α-cristobalite SiO2(101) surface with 4.9 single silanol groups/nm², reaction Ta-O-H* + InMe3 → Ta-O-InMe2* + CH4 (next cycle's ligand exchange; following O-H* + TaCl5 → O-TaCl4* + HCl and then O-TaCl4* + H2O → O-TaCl3(OH)* + HCl and then O-TaCl3(OH)* + H2O → O-TaCl2(OH)2* + HCl and then O-TaCl2(OH)2* + H2O → O-TaCl(OH)3* + HCl and then O-TaCl(OH)3* + H2O → O-Ta(OH)4* + HCl; the grafted Ta is bonded to one O and one OH of the surface), 1.63 nm² cell by r2SCAN+rVV10 (remark: not checked against measurements) => reactant adsorption energy (negative if bound) -1.07 eV, E_rxn (non-interacting reactants to non-interacting products) -2.12 eV, energy of the adsorbed products relative to the separated reactants, prior to desorption -2.25 eV, E_des of the gas-phase product 0.12 eV
fluorinated monoclinic HfO2(-111), with 18.3 F per nm², ligand transfer F* + Si(CH3)3(NMe2) → NMe2* + SiF(CH3)3, which hands NMe2 to a top Hf atom (originally bonded to 5 F and 3 O), 1.31 nm² cell by RPBE//r2SCAN+rVV10 (remark: not checked against measurements; the starting site has a lower form; the surface is metastable, as it has a lower form) => adsorption energy before reaction (negative if bound) 0.54 eV, energy of the separated products relative to the separated reactants 0.27 eV, ΔE_rxn (separated reactants → adsorbed products, before desorption) 0.29 eV, desorption energy of the volatile product -0.03 eV, energy of the separated products relative to the separated reactants, in the most stable surface configuration found 0.10 eV